First-principles data

1. Al₄N₂PAs in No. 156, Si_As defect, 1 of 4 replaced: r²SCAN average DOS within approximately ±0.4 eV of the Fermi level 0.069 states/eV per atom
2. Ir3Si in I4/mcm, Cd substituting for Ir (12-fold site), 4.17% Cd: HSE12s average DOS within approximately ±0.4 eV of the Fermi level 0.340 states/eV per atom
3. Nb₁₄FePt in No. 123: BEEF-vdW average DOS within approximately ±0.4 eV of the Fermi level 0.905 states/eV per atom
4. SrPt₅Sb in No. 2, V_Sb⁰ defect, 42 atoms per supercell: r²SCAN-L average DOS within approximately ±0.4 eV of the Fermi level 0.676 states/eV per atom
5. CrNiP in No. 189, V_P⁰ defect (9-fold site), 27 atoms per supercell: HISS average DOS within approximately ±0.4 eV of the Fermi level 0.222 states/eV per atom, spin polarization near the Fermi level 22.64 %, total spin magnetic moment of the cell 30.69 Bohr magnetons, largest local magnetic moment (spin contribution) 3.605 Bohr magnetons
6. LiMgPdSn in No. 216: WC average DOS within approximately ±0.4 eV of the Fermi level 0.266 states/eV per atom
7. ZrCoCu2 in Fmmm: LDA average DOS within approximately ±0.4 eV of the Fermi level 0.358 states/eV per atom
8. CrIr7 in Fm-3m, Ni substituting for Cr, 1 in 4: r²SCAN (remark: doubtful) average DOS within approximately ±0.4 eV of the Fermi level 0.821 states/eV per atom, spin polarization near the Fermi level 14.86 %, total spin magnetic moment of the cell 4.561 Bohr magnetons, largest local magnetic moment (spin contribution) 2.687 Bohr magnetons